Calculated properties

Formula & Symmetry & System & Method & Result \\
\hline
Fe1 Ir2 Nb1 & Cmcm & - & MVS & net moment 0.57 μB per atom \\
Cd1 Cu4 Mg1 P4 & C2/m & - & vdW-DF-cx & computed band gap 0.00 eV \\
Hf2Zr2C2SeS & P-6m2 & P-6m2 order with 32% unlike pairs & DFT (LDA) & density of states within about 0.4 eV of the Fermi level 0.213 states/eV per atom \\
Ti3Rh6SnPb2 & Immm & - & vdW-DF3-opt1 & density of states within about 0.4 eV of the Fermi level 0.623 states/eV per atom \\